Ag3InSn2 (Cmcm), (010) surface, 8.5 Å film | DFT (LDA) | electronic DOS in a window of about ±0.2 eV centered on the Fermi energy: 0.441 states/eV per atom